Calculated properties

formula & space group & method & quadrupole coupling size (Zn) [MHz] & highest NQR line (Zn) [MHz] \\
\hline
Ca₆CuZn & No. 139 & r²SCAN & 0.542 & 0.163 \\